First-principles data

## vanadium trifluoride (VF3) [Imma]
DFT-r2SCAN results
density ρ: 3.11 g/cm^3
formation energy with respect to competing phases: 49 meV atom⁻¹
cohesive energy of the solid: 5.06 eV per atom
lab value: VF3 (R-3c): density = 3.363 g/cm³ (292 K), cohesive energy = 5.09 eV per atom (heats of formation)

## EuPd2AuSb [P4/nmm]
DFT-r2SCAN results
calculated band gap: 0.0 eV

## RbNaTe [P4/nmm]
DFT-HSE06 results
calculated minimum direct energy gap: 2.77 eV

## Eu(PF6)F [Cm]
r2SCAN+rVV10 results
E_form: -3.3 eV per atom

## Al7CrO10(OH)4 [P1]
r2SCAN+U results
density ρ: 3.88 g/cm^3
formation energy with respect to competing phases: 30 meV atom⁻¹

## LiGaO2 [Pna21]
DFT-PBE results
density ρ: 4.04 g/cm^3
formation energy with respect to competing phases: -106 meV atom⁻¹
cohesive energy of the solid: 4.64 eV per atom
lab value: density = 4.19 g/cm³ (orthorhombic, class 2mm)

## Ni3SnP6 [C2/c]
DFT-r2SCAN results
E_form: -0.3 eV per atom

## SrSiOS2 [P2_1]
DFT-r2SCAN results
density ρ: 2.71 g/cm^3
formation energy with respect to competing phases: 36 meV atom⁻¹
cohesive energy of the solid: 5.19 eV per atom

## Mn3Co6Sn2Sb [Immm]
DFT-r2SCAN results
total magnetic moment per atom: 1.3 μ_B/atom

## BaTa2O5F2 [I4/mmm]
r2SCAN+rVV10 results
density ρ: 7.95 g/cm^3
formation energy with respect to competing phases: 110 meV atom⁻¹
cohesive energy of the solid: 6.84 eV per atom

## CsSnBrCl2 [P4/mmm]
r2SCAN+rVV10 results
E_form: -1.6 eV per atom

## UB9 [R-3m]
DFT-PBE results
calculated band gap: 0.0 eV

## YbNiSb half-Heusler
DFT-r2SCAN results
E_form: -0.8 eV per atom

## Zr3Fe [C2/m]
DFT-r2SCAN results
largest site-resolved magnetic moment: 1.71 μ_B
J_s: 0.00 T
magnitude of the spin polarisation P at the Fermi energy: 0.0 %
E(lowest non-FM order) − E(FM): -18 meV per magnetic atom

## Ra3Fe2O7 [Ccce]
r2SCAN+U fit to orders results
magnon bandwidth from energy mapping: 96 meV
θ_CW (fit to energies of magnetic configurations): 341 K

## NaZrS2 [R-3m]
DFT-r2SCAN results
G: 42 GPa
Young modulus: 103 GPa

## Na2LiBiF6 [Pmn2_1]
r2SCAN+rVV10 results
total magnetic moment per atom: 0.0 μ_B/atom

## V2CrSi3B3 [Cmcm]
DFT-PBE results
total magnetic moment per atom: 0.0 μ_B/atom

## Ni3In3Ga4 [Im-3m]
DFT-r2SCAN results
density ρ: 7.99 g/cm^3
formation energy with respect to competing phases: 78 meV atom⁻¹
cohesive energy of the solid: 3.48 eV per atom
density of states at the Fermi energy: 0.25 per eV per atom

## Ruddlesden-Popper Ba2ZrS4
r2SCAN+rVV10 results
density ρ: 4.23 g/cm^3
formation energy with respect to competing phases: -2 meV atom⁻¹
cohesive energy of the solid: 5.50 eV per atom

## LiNiFeCl6 [Pnn2], transition: Néel
r2SCAN+U fit to orders, mean field results
MFA antiferromagnetic transition temperature T_N by energy-mapping analysis: 211 K

## PbThO3 [C2/m], nonmagnetic calculation
r2SCAN+rVV10 results
calculated band gap: 2.8 eV

## Co3NiPtCu [C2], transition: Curie
PBE linear response results
Curie-Weiss temperature from linear response: 1363 K
width of the magnon spectrum calculated by linear response: 544 meV

## rhodium(III) oxide hydroxide (RhO(OH)) [Fdd2]
DFT-r2SCAN results
calculated band gap: 1.4 eV